{"formula": "InGaZnO₄ (amorphous)", "case": "Zn atom (bonded to 4 O at 1.89 to 2.06 Å) (the higher in coupling of 2 such), defect-free, quenched sample 4", "xc": "r2SCAN", "remark": "such values missed their lab check; a learned potential made the glass", "quadrupole coupling C_Q of ⁶⁷Zn [MHz]": -17.7, "field-gradient asymmetry η": 0.72}
{"formula": "amorphous ternary oxide containing gallium and zinc in a mole ratio of 1 to 5", "case": "Zn atom (bonded to 4 O; 3.94 Å from the defect) at interstitial H (charge -1; as H on metal; nearest metals Zn at 1.6 Å, Zn at 1.7 Å, Zn at 2.2 Å, Zn at 2.8 Å and Zn at 3.2 Å)", "xc": "HSE06 on r²SCAN geometries", "remark": "such values missed their lab check; a learned potential made the glass; usually not the lowest form at this charge; includes a lasting rearrangement of the glass", "quadrupole coupling C_Q of ⁶⁷Zn [MHz]": 13.8}
{"formula": "amorphous ternary oxide containing indium and zinc in a mole ratio of 1 to 3", "case": "Zn atom (bonded to 4 O; 3.84 Å from the defect) at an O vacancy (charge 0; the missing O was bonded to 2 In and 2 Zn; nearest metals Zn at 1.5 Å, In at 1.9 Å, In at 2.4 Å, Zn at 2.6 Å and Zn at 3.0 Å)", "xc": "LAK on r²SCAN geometries", "remark": "such values missed their lab check; a learned potential made the glass; it may ionize in a larger cell; includes a lasting rearrangement of the glass", "quadrupole coupling C_Q of ⁶⁷Zn [MHz]": 19.9}
{"formula": "amorphous mixed oxide of indium, gallium and zinc in the atomic proportions 1:1:4", "case": "Zn atom (bonded to 4 O at 1.92 to 2.14 Å), defect-free, quenched sample 3", "xc": "LAK on r²SCAN geometries", "remark": "such values missed their lab check; a learned potential made the glass", "quadrupole coupling C_Q of ⁶⁷Zn [MHz]": -23.0}
{"formula": "amorphous mixed oxide of indium, gallium and zinc in the atomic proportions 1:3:2", "case": "Zn atom (bonded to 4 O at 1.94 to 2.04 Å), defect-free, quenched sample 5", "xc": "HSE06 on r²SCAN geometries", "remark": "such values missed their lab check; a learned potential made the glass", "quadrupole coupling C_Q of ⁶⁷Zn [MHz]": 32.0}